Simulation summary

We ran r2SCAN on Cs2LiCoI6 [P-3m1] and found that its V/N is 39.2 Å3/atom.